Q: What does r2SCAN+rVV10 give for a free-standing (001) slab of tetragonal (P42/nmc) ZrO2 with 6 cation layers (indexed on a 3.6 × 3.6 × 5.2 Å cell, with 2 NH3 taken up on each face per 26 Å² cell) (remark: not checked against measurements; the bare film is only metastable; it may have no barrier to the lower form; sensitive to the arrangement of H; only metastable)?
A: The ionization energy shift with respect to the bare film (referenced to the bulk band edge, average of both faces) is -3.62 eV.

Q: What does r2SCAN+rVV10 give for a slab model of the orthorhombic Pca21 Hf0.5Zr0.5O2 (010) surface (free-standing, 6 cation layers) (polar axis c, Hf and Zr in alternate planes, with 2 H2O taken up on each face per 27 Å² cell) (remark: not checked against measurements; the bare film is only metastable; sensitive to the arrangement of H)?
A: The ionization energy shift with respect to the bare film (referenced to the bulk band edge, average of both faces) is -0.50 eV.